Compound; Symmetry; Case; Method; Remark; Result
Na2TlInS4; P2/m; v_Tl^× center, 32-site supercell; DFT-HSE06; -; "computed largest eigenvalue gap in the neighborhood of the Fermi level 1.159 eV; computed energy separation between the highest filled and lowest empty states 0.000 eV; total spin magnetic moment of the cell 3 Bohr magnetons; largest atomic spin magnetic moment 0.383 Bohr magnetons"
Cd2ZnSSe2; Pm; I_Se center (site 3 of 4), 1 out of 8; DFT-HSE06; -; "computed largest eigenvalue gap in the neighborhood of the Fermi level 1.462 eV; computed energy separation between the highest filled and lowest empty states 0.000 eV"
molybdenum nitride trichloride; P-1; ultrathin sheet, 1 monolayer; rVV10; -; E_vac − E_VBM 7.77 eV
TiMnFePt; F-43m; (110) surface, 6.4 Å film; PBEsol+DMFT; -; "largest lasting magnetic moment of any d shell in the paramagnetic regime 3.825 Bohr magnetons; largest instantaneous d-shell moment m_inst 3.930 Bohr magnetons"
TaPd2Cu; P4/mmm; -; DFT (LDA); doubtful: it includes the strain energy of another functional's geometry; E_f -0.26 eV atom⁻¹
ordered MgCo2As1.5P0.5; Amm2; -; DFT-PBEsol; -; "mixing energy relative to MgCo2P2 and MgCo2As2 in the I4/mmm structure 7.463 meV/atom; ν (Hill average) 0.365; longitudinal sound velocity vl (polycrystalline) 5.298 km/s; speed of sound (shear waves, polycrystal) 2.441 km/s; elastic-constant Debye temperature TD 338.0 K"
HgZn3Se4; P3m1; (11-20) surface, 8.1 Å film; N12; doubtful: it includes the strain energy of another functional's geometry; surface energy per unit area 0.14 J m-2
NbW3; Immm; -; PET-OMAD-S (machine-learned potential); -; "arithmetic mean of the Voigt and Reuss shear moduli 97.86 GPa; modulus of elasticity (Hill average) 260.6 GPa; ν (Hill average) 0.331; longitudinal sound velocity vl (polycrystalline) 4.831 km/s; speed of sound (shear waves, polycrystal) 2.426 km/s; elastic-constant Debye temperature TD 320.9 K"
Ti2TaMn (110); P4/mmm; 4.2 Å thick film; optB88-vdW; -; DOS near EF (about ±0.2 eV) 1.232 states/eV per atom
tin sesquioxide; -; Bi_Sn center (6-fold site) in a sheet, 1 out of 12; DFT-HSE06; doubtful; conduction band minimum below the vacuum level 5.65 eV
SrAl2Te4; -; (100) film, about 12 Å thick (on the ordered crystal's own axes); DFT-PBEsol; -; conduction band minimum below the vacuum level 3.74 eV
CaIr2SiGe (100); P4/nmm; 6.2 Å thick film; DFT-r2SCAN; -; workfunction 4.14 eV
Mg3ZrCu8; P3m1; Fe substituting for Cu (site 1 of 4), 1 in 24; DFT-PBEsol; -; "DOS near EF (about ±0.4 eV) 0.489 states/eV per atom; spin polarization near EF -11.09 %; total spin magnetic moment of the cell 2.95 Bohr magnetons; largest atomic spin magnetic moment 2.571 Bohr magnetons"
YAgSSe; P21; -; optPBE-vdW; -; electron band mass 0.34 m_0
ilmenite-type calcium tin oxide; -; Ag_Ca center, 1 out of 8; AM05; doubtful: it includes the strain energy of another functional's geometry; substitutional energy 7.05 eV
BaMnGa3; P4/mmm; Al_Ga center, 1 out of 18; DFT-r2SCAN; -; "mean distance between the dopant and its 2 nearest neighbours 2.427 Å; change in cell volume per atom 0.057 %"
B4CO4; -; thin (110)-oriented layer, film thickness ~12 Å, plane indexed on the ordered lattice, S replacing the outermost O atoms; DFT-PBEsol; -; "avg. NN distance rNN 1.514 Å; vertical distance between the top and bottom atoms 12.35 Å; nearest-neighbour distance from a substitution site to the rest of the slab 1.803 Å"
Rb2Cd2OSe2; P-1; -; DFT-HSE06; -; mean atomic volume 27.8 Å³ per atom
AlICl6; P21; Br_I center, 1 out of 6; PET-OMat-S (machine-learned potential); doubtful: it includes the strain energy of another functional's geometry; substitutional energy 1.08 eV
MoVS3Se; Pmm2; P substituting for S (site 2 of 3), 1 in 12; PBEsol+DMFT; -; "largest lasting magnetic moment of any d shell in the paramagnetic regime 0.305 Bohr magnetons; largest instantaneous d-shell moment m_inst 1.811 Bohr magnetons"
Sr2PtI; P21/m; -; DFT-HSE06; -; computed E_gap 0.00 eV
rubidium nickel tribromide; P63/mmc; -; WC; "not the ground state; doubtful: it includes the strain energy of another functional's geometry"; E_f -1.17 eV atom⁻¹
Zr6CoSn2; P-62m; Hf_Zr center (13-fold site), 1 out of 18; DFT-PBEsol; -; substitutional energy 0.20 eV
Rb2PdSe2; Immm; v_Rb^× center, vs. pure elements, 35 atoms/cell; DFT-PBEsol; -; formation energy 2.28 eV